DFT results

With HISS, we obtain for interstitial Ta in 4H-SiC [P63mc] (net spin 1 μB at charge +4 and 0 μB at charge +3) (remark: the same atoms are lower as another defect; an unsure charge correction; such values missed their lab check) an emission bandwidth at 0 K for electron capture by a center of charge +4 of 0.34 eV.